First-principles data

Within r²SCAN+rVV10, anatase-phase TiO<sub>2</sub> in which 1 Er and 1 Ta replace Ti atoms in a cell of 16 formula units (relaxed to zero stress, lowest-energy configuration sampled, SG P1, axes as in ideal anatase, a ≤ b) (remark: not checked against measurements; includes local shifts around the defects) is found to have an average polar displacement of Ti along a of 0.010 Å, a mean Ti polar displacement along the b axis of 0.002 Å and a mean Ti polar displacement along the c axis of 0.001 Å.